Computed values

| formula | symmetry | functional | result |
|---|---|---|---|
| BaGaH5 | R32 | r2SCAN, static, by perturbation theory | powder's static d 0.63 pm/V; static d for like polarisations in the best direction 0.92 pm/V |
| CsSnF3 | R3m | r2SCAN, static, by perturbation theory | powder's static d 1.01 pm/V; static d for like polarisations in the best direction 1.52 pm/V |
| NbH3As2O9 | Cc | r2SCAN, static, by perturbation theory | powder's static d 4.62 pm/V; static d for like polarisations in the best direction 8.91 pm/V |
| NaBiTeS | R3m | r2SCAN, static, by perturbation theory | powder's static d 35.96 pm/V; largest static d for like polarisations 52.02 pm/V |
| beta-Li3VO4 | - | r2SCAN, static, by perturbation theory | powder's static d 1.51 pm/V; static d for like polarisations in the best direction 2.16 pm/V |
| HBO2 | R3 | PBEsol, static, by perturbation theory | powder's static d 1.26 pm/V; largest static d for like polarisations 1.81 pm/V |
| CsSb3O4I2 | P1 | r2SCAN, static, by perturbation theory | powder's static d 14.78 pm/V; static d for like polarisations in the best direction 23.42 pm/V |